Calculated properties

Ti2GaGe3 in Amm2 by r2SCAN -> volumetric mass density 6.69 g cm⁻³, energy relative to competing phases 4 meV per atom, atomization energy per atom 4.43 eV atom⁻¹, DOS at E<sub>F</sub> 0.31 per eV per atom
KPtAg in Imma by r2SCAN -> volumetric mass density 8.96 g cm⁻³, energy relative to competing phases 6 meV per atom, atomization energy per atom 3.30 eV atom⁻¹, DOS at E<sub>F</sub> 0.20 per eV per atom
Ti<sub>3</sub>MoNi in Cmcm by r2SCAN -> volumetric mass density 6.66 g cm⁻³, energy relative to competing phases 16 meV per atom, atomization energy per atom 5.07 eV atom⁻¹, DOS at E<sub>F</sub> 0.82 per eV per atom
Nd<sub>5</sub>AsS<sub>5</sub> in C2/m by r2SCAN -> volumetric mass density 5.41 g cm⁻³, energy relative to competing phases 20 meV per atom, DOS at E<sub>F</sub> 0.28 per eV per atom